DFT results

Formula & Symmetry & Method & States at Fermi level with spin-orbit coupling [per eV per atom] & Cohesive energy with spin-orbit coupling [eV/atom] \\
\hline
Mg$_{2}$Pt$_{3}$Al$_{9}$ & Cmcm, No. 63 & r²SCAN & 0.17 & 4.29 \\